the reaction Al(C2H5)2(dmap)* → Al(C2H5)2* + dmap* on Al-terminated θ-CuAl2(001), dmap: 1-dimethylamino-2-propoxide; rev-vdW-DF2 (remark: this method missed its lab check; no saddle, and the path may rise further); energy of the highest point on the proposed path relative to the adsorbed reactant 0.65 eV; E_max(proposed path) − E(gas-phase reactant) -1.15 eV
Al(CH₃)₂Cl₂* → Al(CH₃)₂Cl* + Cl* step on the (001) face of Al/Cu-terminated η2-CuAl, indexed with b < c < a; rev-vdW-DF2 (remark: this method missed its lab check; no saddle, as the path falls straight to the products; the top lies below the separated reactants or products); energy of the highest point on the proposed path relative to the adsorbed reactant -0.05 eV
SiH₃OCH(CH₃)₂* → CH₃CH(CH₃)O* + SiH₃* on the Si/Ti-terminated C54-TiSi₂(131) surface, indexed with a < b < c; r²SCAN+rVV10//rev-vdW-DF2 (remark: the same calculation in rev-vdW-DF2 missed its lab check; no saddle, as the path falls straight to the products); energy of the highest point on the proposed path relative to the adsorbed reactant 0.01 eV; E_max(proposed path) − E(gas-phase reactant) -2.01 eV
reaction Ti(CH3)Cl3* → Ti(CH3)Cl2* + Cl* on Al-terminated γ-TiAl(110) precovered with 6.6 C2H5 per nm², simulation cell of 1.37 nm² in the surface plane; optB88-vdW//rev-vdW-DF2 (remark: the same calculation in rev-vdW-DF2 missed its lab check on clean surfaces' barriers; the surface itself rearranges; an adsorbed state may be short-lived; the barrier may be far too high, as the path may not begin at the reactant's lowest pose; the layer rearranges into a higher form than its reference, and a lower one may exist; may include a further rebuilding of the surface; the barrier may be far too high, as the top wasn't joined to the reactant; no saddle, as the path falls straight to the products); energy of the highest point on the proposed path relative to the adsorbed reactant 1.83 eV
the reaction Pt(CH2CHCH2)2* → Pt(CH2CHCH2)* + CH2CHCH2* on Si-terminated PtSi(011) (axes b < a < c) precovered with 3.8 CH2CHCH2 per nm², 1.58 nm² cell; optB88-vdW//rev-vdW-DF2 (remark: the same calculation in rev-vdW-DF2 missed its lab check on clean surfaces' barriers; the layer rearranges into a higher form than its reference, and a lower one may exist; no saddle, and the path may rise further); energy of the highest point on the proposed path relative to the adsorbed reactant 0.34 eV
Ni(PF₃)₂* dissociation to Ni(PF₃)* + PF₃* on NiAl(100)-Al; RPBE//rev-vdW-DF2 (remark: the barrier may be far too high, as the top wasn't joined to the reactant; no saddle, as the path falls straight to the products); energy of the highest point on the proposed path relative to the adsorbed reactant 0.54 eV
reaction AlH3(N(CH3)3)* → AlH3* + N(CH3)3* on Rh(111) precovered with 2.5 Me-amd per nm², 1.57 nm² cell, Me-amd: N,N'-dimethylacetamidinate; r²SCAN+rVV10//rev-vdW-DF2 (remark: the same calculation in rev-vdW-DF2 missed its lab check on clean surfaces' barriers; it may split as it lands; no saddle, and the path may rise further; the slab's lower magnetic state isn't used); energy of the highest point on the proposed path relative to the adsorbed reactant 1.41 eV
MoO₂Br₂(ads) → MoOBr₂(ads) + O(ads) on Mo₃Si(110) (Si termination, Br precoverage 7.4 nm⁻²), simulation cell of 1.35 nm² in the surface plane; RPBE//rev-vdW-DF2 (remark: the layer rearranges into a higher form than its reference, and a lower one may exist; no saddle, and the path may rise further; the reactant is unbound in this method, so this means little); energy of the highest point on the proposed path relative to the adsorbed reactant 2.84 eV